Simulation summary

Within HSE, Pd7Hg (Fm-3m) is found to have an electronic density of states near the Fermi level (within about 0.2 eV) of 1.160 states/eV per atom.
Mg2Sc2Ag3Zn (P-4m2, No. 115) was studied in HSE, where its electronic density of states near the Fermi level (within about 0.2 eV) equals 0.534 states/eV per atom.
Within GGA-PBEsol, Si4C3Ge (P-43m, No. 215) (at 6 GPa) is found to have an electronic density of states near the Fermi level (within about 0.2 eV) of 0.149 states/eV per atom.
InAl2NAs2 (Cm) was studied in HSE, where its electronic density of states near the Fermi level (within about 0.2 eV) equals 0.022 states/eV per atom, its G_Hill equals 48.51 GPa, its polycrystalline Young's modulus (Hill) equals 123.6 GPa, its Poisson's ratio (Voigt–Reuss–Hill average) equals 0.274, its Vickers hardness (empirical model) equals 7.325 GPa and its polycrystalline longitudinal elastic wave velocity vl equals 5.713 km/s.
Within GGA-PBEsol, nisbite (nickel diantimonide) is found to have an electronic density of states near the Fermi level (within about 0.2 eV) of 0.439 states/eV per atom, a G_Hill of 46.79 GPa, a polycrystalline Young's modulus (Hill) of 121.6 GPa, a Poisson's ratio (Voigt–Reuss–Hill average) of 0.299, a polycrystalline longitudinal elastic wave velocity vl of 4.490 km/s and an aggregate shear-wave velocity VS of 2.403 km/s.
L10 VPt was studied in r²SCAN, where its electronic density of states near the Fermi level (within about 0.2 eV) equals 0.621 states/eV per atom and its mean magnitude of the group velocity on the Fermi surface equals 4.898 10⁵ m/s.
TiWVC3 (P3m1) was studied in rev-vdW-DF2, where its electronic density of states near the Fermi level (within about 0.2 eV) equals 0.479 states/eV per atom.
LiAgRuH6 (P-6m2, No. 187) (on the lattice of LiInRuH6) was studied in SCAN, where its electronic density of states near the Fermi level (within about 0.2 eV) equals 0.284 states/eV per atom.
TiNb2Pt (Ama2, No. 40) was studied in GGA-PBEsol, where its electronic density of states near the Fermi level (within about 0.2 eV) equals 0.700 states/eV per atom, its G_Hill equals 99.93 GPa, its polycrystalline Young's modulus (Hill) equals 258.8 GPa, its Poisson's ratio (Voigt–Reuss–Hill average) equals 0.295, its polycrystalline longitudinal elastic wave velocity vl equals 5.629 km/s and its aggregate shear-wave velocity VS equals 3.036 km/s.
MnAl (P4/mmm) (at 15 GPa) was studied in GGA-PBEsol (remark: doubtful: the cells may differ in a second way, such as a distortion that only some of them made, so their differences needn't come from the stated change), where its electronic density of states near the Fermi level (within about 0.2 eV) equals 1.030 states/eV per atom and its mean magnitude of the group velocity on the Fermi surface equals 2.795 10⁵ m/s.
Within BEEF-vdW, VNb2 (I4/mmm) is found to have an electronic density of states near the Fermi level (within about 0.2 eV) of 1.646 states/eV per atom and a mean magnitude of the group velocity on the Fermi surface of 3.747 10⁵ m/s.
Ti4RhPd (P4/mmm, No. 123) (-3% biaxial strain in the (001) plane) was studied in DFT-LDA, where its electronic density of states near the Fermi level (within about 0.2 eV) equals 0.686 states/eV per atom.
Within r²SCAN, BaIn4Bi2 (C2/m, No. 12) is found to have an electronic density of states near the Fermi level (within about 0.2 eV) of 0.507 states/eV per atom, a G_Hill of 12.10 GPa, a polycrystalline Young's modulus (Hill) of 31.91 GPa, a Poisson's ratio (Voigt–Reuss–Hill average) of 0.318, a polycrystalline longitudinal elastic wave velocity vl of 2.454 km/s and an aggregate shear-wave velocity VS of 1.268 km/s.
PdIn2 (Fm-3m, No. 225) was studied in r²SCAN-L, where its electronic density of states near the Fermi level (within about 0.2 eV) equals 0.389 states/eV per atom and its mean magnitude of the group velocity on the Fermi surface equals 11.34 10⁵ m/s.
Within HSE, Ti3Pd5 (P4/mmm, No. 123) (-0.8% biaxial strain in the (110) plane) (remark: doubtful: the k-mesh, or the interpolation on it, may be too coarse) is found to have an electronic density of states near the Fermi level (within about 0.2 eV) of 0.403 states/eV per atom.
Hf2RhAu3 (P4mm, No. 99) (+1% uniaxial strain along [110], other dimensions held) was studied in TM, where its electronic density of states near the Fermi level (within about 0.2 eV) equals 0.461 states/eV per atom, its energy difference ΔE with respect to the unstrained lattice equals 1.725 meV/atom and its σ_uniaxial (tensile > 0) equals 3.273 GPa.
Sc2BiAs (R-3m) was studied in GGA-PBEsol, where its electronic density of states near the Fermi level (within about 0.2 eV) equals 0.273 states/eV per atom, its mean magnitude of the group velocity on the Fermi surface equals 5.713 10⁵ m/s, its G_Hill equals 39.06 GPa, its polycrystalline Young's modulus (Hill) equals 100.4 GPa, its elastic stiffness c11 equals 123.3 GPa and its elastic stiffness c12 equals 45.88 GPa.
Within HSE, Sc2MnRu2Sn (P-3m1, No. 164) is found to have an electronic density of states near the Fermi level (within about 0.2 eV) of 0.165 states/eV per atom, a spin polarisation of the electronic states near the Fermi level of 13.55 %, a G_Hill of 84.99 GPa, a polycrystalline Young's modulus (Hill) of 210.6 GPa, an elastic stiffness c11 of 255.5 GPa and an elastic stiffness c12 of 86.60 GPa.
TaZr2 (Cmmm, No. 65) (on the lattice of TaNb2) was studied in GGA-PBEsol, where its electronic density of states near the Fermi level (within about 0.2 eV) equals 1.487 states/eV per atom, its direction-averaged ωp equals 7.116 eV and its orientationally averaged ρλ figure of merit equals 4.964 10⁻¹⁶ Ω m².
MgTiCuZn (F-43m, No. 216) (+1% biaxial strain in the (110) plane) was studied in r²SCAN, where its electronic density of states near the Fermi level (within about 0.2 eV) equals 0.506 states/eV per atom, its mean magnitude of the group velocity on the Fermi surface equals 4.363 10⁵ m/s, its energy difference ΔE with respect to the unstrained lattice equals 2.066 meV/atom and its ⟨σ∥⟩ (tension positive) equals 2.127 GPa.
ScPtAu (I4mm, No. 107) was studied in WC, where its electronic density of states near the Fermi level (within about 0.2 eV) equals 0.496 states/eV per atom and its mean magnitude of the group velocity on the Fermi surface equals 4.814 10⁵ m/s.
SnTi3CGe3 (P3m1, No. 156) was studied in rMS-RPBEl, where its electronic density of states near the Fermi level (within about 0.2 eV) equals 0.646 states/eV per atom.
Within HSE, Ni6Ge2Si (P-62m, No. 189) (-1% biaxial strain in the (0001) plane) is found to have an electronic density of states near the Fermi level (within about 0.2 eV) of 0.211 states/eV per atom.
Zr2TiCu (P4/mmm, No. 123) was studied in r²SCAN, where its electronic density of states near the Fermi level (within about 0.2 eV) equals 0.755 states/eV per atom, its mean magnitude of the group velocity on the Fermi surface equals 2.958 10⁵ m/s, its G_Hill equals 47.33 GPa, its polycrystalline Young's modulus (Hill) equals 124.6 GPa, its elastic stiffness c11 equals 178.7 GPa and its elastic stiffness c12 equals 62.42 GPa.